Calculated properties

Co(CO)3(NO) adsorbed on hydroxylated monoclinic ZrO2(-111), with 4.5 bridging OH per nm², coverage 0.75 per nm², intact by r2SCAN+rVV10 -> shortest bond length between an O atom of the adsorbate and an Zr atom of the surface 2.65 Å, largest change in Co–C bond distance upon adsorption -0.021 Å